First-principles data

Within HSE06 hybrid DFT, Sc3CH3F8 in Cm, monoclinic is found to have a calculated band gap of 4.72 eV.

Within r2SCAN meta-GGA, Cd9In14GeS32 in C2/m, monoclinic is found to have a density of 4.78 g/cm³, an energy above competing phases of 22 meV/atom and a cohesive energy of 3.30 eV/atom.

Within r2SCAN meta-GGA, Na15Mg4Al7Sn4O30 in C2 is found to have an electronic permittivity by r2SCAN of 2.99.

Al3SbTe2 in P3m1, trigonal was studied in r2SCAN+rVV10, where its bulk modulus equals 30 GPa.

Within r2SCAN meta-GGA, Hf4Nb2Pt6In4SnSb in C2, monoclinic is found to have a formation energy of -0.85 eV per atom.

CsK3Si2As4 in Pmma, orthorhombic was studied in r2SCAN+rVV10, where its density equals 3.01 g/cm³, its energy above competing phases equals 119 meV/atom and its cohesive energy equals 3.02 eV/atom.

Within a learned potential, on a structure that the potential relaxed and DFT didn't, NbCu2Si2 in I4/mmm, tetragonal is found to have a volume by a learned potential, on a structure that it relaxed and DFT didn't of 13.49 Å³ per atom, a formation energy by a learned potential, on a structure that it relaxed and DFT didn't of -0.152 eV per atom and an energy above rivals by a learned potential, on a structure that it relaxed and DFT didn't of 200 meV per atom.

Cu2GaAlTe4 in Pmn2_1, orthorhombic was studied in r2SCAN meta-GGA, where its shear modulus equals 27 GPa and its Young's modulus equals 70 GPa.

The (001) facet of TiNi2Rh in P4/mmm, tetragonal was studied in r2SCAN meta-GGA, where its surface energy equals 2.63 J/m².

Ru2VGe in Fm-3m, cubic was studied in DFT (PBEsol), where its calculated band gap equals 0.00 eV.

Within r2SCAN meta-GGA, interstitial H in MnCoGe in Pnma is found to have a binding energy of one added H atom of -0.44 eV, a volume that one added H atom takes up of 5.5 Å³, a change of the cell's net moment with one H atom added of 0.98 μB and a net moment lost on adding one H atom of -0.98 μB.

Mo2GeB2 in P4/mbm, tetragonal was studied in r2SCAN meta-GGA, where its density equals 8.66 g/cm³, its energy above competing phases equals 342 meV/atom, its cohesive energy equals 5.56 eV/atom and its states at Fermi level equals 0.38 per eV per atom.

The (001) facet of In3GaS6 in I4_1/amd, tetragonal (slab: large) was studied in the study of adsorption in HSE06+D4 (starting from r2SCAN+rVV10's structures) (remark: at this coverage), where its adsorption energy of H by HSE06+D4 equals 0.94 eV.

Within r2SCAN meta-GGA, the (001) facet of Bi2CoIrSe2 in P2_12_12_1, orthorhombic (remark: on (001), with the saddle 0.48 eV below the gas) is found to have a barrier to splitting gaseous H2 in r2SCAN of 0 eV.

Within r2SCAN+rVV10, IrIn31Sb32 in Cm, monoclinic is found to have a density of 5.77 g/cm³, a cohesive energy of 2.97 eV/atom and a states at Fermi level of 0.081 per eV per atom.

Within HSE06 hybrid DFT, Be4GeS6 in I-42d, tetragonal is found to have a formation energy of -0.94 eV per atom.